Computed values

cubic Mg2RhPt (Fm-3m, cubic), (111) face, outermost layer Rh, subsurface Mg by r2SCAN -> E_vac − EF 4.41 eV
monoclinic Li2In2SiSe6 (Cc, monoclinic), indium on the silicon site (InSi) by r2SCAN+rVV10 with HSE06 band edges -> N_unpaired (q = +1) 0.00, N_unpaired (q = 0) 1, N_unpaired (q = -1) 0.00
RbZn2(HPO4)(PO4) (P-1), Cl on O's site, site 2i at 0.46 0.73 0.98, in the growth that favours it most by r2SCAN with HSE06 band edges -> E_form at the VBM (q = +1) -0.98 eV, E_form at the VBM (q = 0) 2.99 eV, E_form at the VBM (q = -1) 6.33 eV
Sr2Ag2Sn (C2/c), (110) surface, ending in half a plane of Sr over Ag by r2SCAN -> E_vac − EF 2.06 eV
TiAl3 (I4/mmm), (101) surface, ending in Al over Al, Al, Ti, Al, Al, Al and Ti and, on the other side, ending in Al over Al, Ti, Al, Al, Al and Ti by r2SCAN -> mean specific surface energy 1.98 J/m2, half the trace of the mean surface stress tensor (tensile positive) 2.1 N/m
orthorhombic MgHg2S3 (Imm2, orthorhombic), aluminum on the magnesium site (AlMg), at the allowed chemical potentials that minimize its formation energy by r2SCAN+rVV10 with HSE06 band edges -> E_form at the VBM (q = +1) -1.31 eV, E_form at the VBM (q = 0) 0.22 eV
tetragonal Ba2InO3F (P4/nmm, tetragonal), tin on the indium site (SnIn), at the allowed chemical potentials that minimize its formation energy by r2SCAN with HSE06 band edges -> E_form at the VBM (q = +1) -1.83 eV, E_form at the VBM (q = -1) 4.50 eV
IrO2 (P42/mnm), dilute Co solute by r2SCAN (remark: it replaces Ir; with a chemical potential of -0.65 eV for the replaced atom) -> E_sol relative to the pure solute element -1.31 eV
corundum (alumina), hafnium on the aluminum site paired with lanthanum on the aluminum site (HfAl–LaAl) by r2SCAN (remark: Hf_Al–La_Al(+3) may not be converged) -> Eb ((Hf_{Al}-La_{Al})^••• from Hf_{Al}^• + La_{Al}^••, positive = bound) -0.31 eV
2H-molybdenum disulfide (P63/mmc, hexagonal), niobium on the molybdenum site paired with a missing sulfur atom (NbMo–VS) by HSE06 -> Eb ((Nb_{Mo}-v_{S})^× from Nb_{Mo}′ + v_{S}^× + h⁺, positive = bound) 0.10 eV, Eb ((Nb_{Mo}-v_{S})′ from Nb_{Mo}′ + v_{S}^×, positive = bound) 0.08 eV, Eb ((Nb_{Mo}-v_{S})′′ from Nb_{Mo}′ + v_{S}′, positive = bound) -0.46 eV
orthorhombic BaCu3O4 (Cmmm, orthorhombic), neutral missing copper atom (VCu), 2c position, (x, y, z) = (0.5, 0, 0.5), copper-rich environment by r2SCAN -> formation enthalpy 1.15 eV
rhombohedral MgAl2S4 (magnesium thioaluminate) (R-3m, rhombohedral), aluminum on the sulfur site (AlS) by HSE06 -> (3+/+) charge transition level above the VBM 1.51 eV, (3+/+) charge transition level below the CBM 1.47 eV, (-/3-) charge transition level above the VBM 2.65 eV, (-/3-) charge transition level below the CBM 0.33 eV
monoclinic Cu2HgSiTe2Se2 (C2, monoclinic), self-trapped hole polaron by r2SCAN+rVV10 (remark: no self-trapped carrier was found) -> stabilisation energy of the self-trapped state 0.00 eV
orthorhombic ScRuGa (Imma, orthorhombic), (101) face, outermost layer Ga, subsurface Sc and, on the other side, outermost layer Sc, subsurface Ru2Ga by r2SCAN -> mean specific surface energy 1.62 J/m2, half the trace of the mean surface stress tensor (tensile positive) 1.6 N/m
orthorhombic Mg2(BO3)F (Pnma, orthorhombic), nitrogen on the oxygen site (NO), 4c site (0.24, 0.25, 0.0) by HSE06 -> (0/-) charge transition level above the VBM 2.88 eV, (0/-) charge transition level below the CBM 3.66 eV
orthorhombic ErCuS2 (Pnma, orthorhombic), chlorine on the sulfur site (ClS), 4c site (0.3, 0.25, 0.26), most favorable growth conditions for this defect by r2SCAN with HSE06 band edges (remark: further charges may be stable) -> ΔHf (EF = E_VBM + Eg/2) 0.89 eV
Cu2ZnGeTe4 (I-4), N on Te's site by r2SCAN+rVV10 with HSE06 band edges -> (0/-) charge transition level above the VBM 0.02 eV, (0/-) charge transition level below the CBM 0.53 eV
BaVO2(PO4) (P21/c), (001) surface, ending in O over BaV by r2SCAN -> calculated band gap energy at the crystal face 2.68 eV
trigonal Sr2N (strontium subnitride) (P-3m1, trigonal) by r2SCAN+rVV10 -> shortest Sr–N distance 2.59 Å
Sn2IBr3 (C2/m) by r2SCAN+rVV10 -> shortest Sn–Br distance 2.83 Å, shortest Sn–I distance 3.14 Å
orthorhombic Ba4FeTaO8 (Cmmm, orthorhombic), (010) face, outermost layer Ba2O2, subsurface FeTaO4, from the bulk band edges by r2SCAN+U -> IP 3.15 eV
Na2ThF6 (P321), (10-11) surface, ending in half a plane of F over F and NaF, from the bulk band edges by r2SCAN -> E_vac − E_CBM 2.47 eV
cubic Mn2Al3 (P4132, cubic), dilute Fe impurity by r2SCAN (remark: it replaces Mn; with a chemical potential of -0.49 eV for the replaced atom) -> E_sol relative to the pure solute element -0.25 eV
orthorhombic La7GdO12 (I212121, orthorhombic) by r2SCAN -> ΔEf -3.68 eV atom⁻¹